Within PBEsol+D3(BJ), a (110)-oriented Na₂HF surface [No. 123] (thickness t = 4.7 Å) (remark: doubtful: it includes the strain energy of another functional's geometry) is found to have a surface energy of 0.5 J/m².
Within PBE, a (001)-oriented IrCoSi₂ surface [No. 4] (thickness t = 13.9 Å) is found to have a surface energy of 1.5 J/m².
Within PBEsol, a (010)-oriented LiSrSb surface [No. 62] (thickness t = 9.5 Å) (remark: doubtful: it includes the strain energy of another functional's geometry) is found to have a surface energy of 0.7 J/m².
Within PET-MAD-S 1.6 (machine-learned potential), a (112̄0)-oriented wurtzite InN surface (thickness t = 10.6 Å) is found to have a surface energy of 1.5 J/m².
a (101̄0)-oriented Co₂AlPb₂ surface [No. 164] (thickness t = 3.5 Å) was studied in LDA, where its surface energy equals 1.5 J/m².
Within r²SCAN, the (100) surface of Li3PS4 [I-42m] (8.3 Å film) (remark: doubtful: it includes the strain energy of another functional's geometry) is found to have a surface energy of 0.5 J/m².
a (100)-oriented anti-rutile Ti₂N surface (thickness t = 7.4 Å) was studied in WC (remark: doubtful: it includes the strain energy of another functional's geometry), where its surface energy equals 3.2 J/m².
a (110)-oriented MnFe₂Co surface [No. 99] (thickness t = 3.9 Å) was studied in PET-OMat-S (machine-learned potential), where its surface energy equals 2.5 J/m².
Within PBEsol, a (101̄0)-oriented Mg₂ZnO₃ surface [No. 164] (thickness t = 10.4 Å) is found to have a surface energy of 2.7 J/m².
Within PBEsol, a (110)-oriented ordered Ta₀.₅Nb₀.₅Tc surface [No. 225] (thickness t = 6.8 Å) (remark: doubtful: it includes the strain energy of another functional's geometry) is found to have a surface energy of 3.3 J/m².
The (11-20) surface of delafossite AgInO2 [R-3m] (8.2 Å film) was studied in PET-OMat-S (machine-learned potential), where its surface energy equals 0.8 J/m².
a (001)-oriented Pb₃Se₂Te surface [No. 71] (thickness t = 13.2 Å) was studied in LDA (remark: doubtful: it includes the strain energy of another functional's geometry), where its surface energy equals 0.5 J/m².
a (001)-oriented TaW₂ surface [No. 69] (thickness t = 20.2 Å) was studied in PBEsol, where its surface energy equals 3.5 J/m².
a (010)-oriented PdSeS surface [No. 29] (thickness t = 5.9 Å) was studied in r²SCAN, where its surface energy equals 0.3 J/m².
a (110)-oriented zinc-blende HgS surface (thickness t = 8.3 Å) was studied in SevenNet-0 (machine-learned potential), where its surface energy equals 0.1 J/m².
Within revTPSS, a (010)-oriented ordered Sc₀.₆In₀.₂Al₀.₂N surface [No. 44] (thickness t = 9.0 Å) (remark: doubtful: it includes the strain energy of another functional's geometry) is found to have a surface energy of 1.1 J/m².
Within SevenNet-l3i5 (machine-learned potential), a (112̄0)-oriented HfNbCN surface [No. 156] (thickness t = 6.2 Å) is found to have a surface energy of 2.4 J/m².
Within MACE-MPA-0 (machine-learned potential), the (010) surface of YTaSi2 [Pmc21] (15.9 Å film) is found to have a surface energy of 1.6 J/m².
Within PBE, the (110) surface of CoNiAl2 [P4/mmm] (4.1 Å film) is found to have a surface energy of 1.9 J/m².
Within optB88-vdW, a (0001)-oriented MoSn₂ surface [No. 180] (thickness t = 9.9 Å) (remark: doubtful: it includes the strain energy of another functional's geometry) is found to have a surface energy of 1.2 J/m².
a (010)-oriented CaSn surface [No. 63] (thickness t = 11.3 Å) was studied in PET-OMat-S (machine-learned potential), where its surface energy equals 0.4 J/m².
a (010)-oriented TiRuO₄ surface [No. 65] (thickness t = 10.0 Å) was studied in PBE, where its surface energy equals 0.6 J/m².
a (010)-oriented B₄N₃P surface [No. 8] (thickness t = 6.8 Å) was studied in LAK (remark: doubtful: it includes the strain energy of another functional's geometry), where its surface energy equals 0.9 J/m².
a (112̄0)-oriented ordered AlP₀.₅As₀.₅ surface [No. 160] (thickness t = 3.9 Å) was studied in PBE, where its surface energy equals 0.6 J/m².
a (100)-oriented BaFeCoAs₂ surface [No. 119] (thickness t = 5.9 Å) was studied in MACE-MPA-0 (machine-learned potential), where its surface energy equals 1.0 J/m².
a (112̄0)-oriented WC-type TaC surface [No. 187] (thickness t = 7.6 Å) was studied in LDA (remark: doubtful: it includes the strain energy of another functional's geometry), where its surface energy equals 2.9 J/m². Experimentally, TaC (phase not stated) has a mean surface energy of 1.29 J/m² (1373 K).
The (110) surface of zinc-blende CdS [F-43m] (6.3 Å film) was studied in PBE, where its surface energy equals 0.4 J/m².
a (0001)-oriented SnO₂ surface [No. 154] (thickness t = 10.4 Å) was studied in MACE-MPA-0 (machine-learned potential), where its surface energy equals 0.4 J/m².
a (110)-oriented HfCd surface [No. 129] (thickness t = 8.6 Å) was studied in r2SCAN+D3(BJ), where its surface energy equals 1.8 J/m².
a (112̄0)-oriented AlB2-type ThAl₂ surface (thickness t = 11.0 Å) was studied in BLYP (remark: doubtful: it includes the strain energy of another functional's geometry), where its surface energy equals 1.0 J/m².
The (11-20) surface of InGaAsSb [R3m] (4.3 Å film) was studied in PET-OMat-S (machine-learned potential), where its surface energy equals 0.3 J/m².
Within PBEsol, the (001) surface of HfZrO4 [P21] (5.2 Å film) is found to have a surface energy of 2.6 J/m².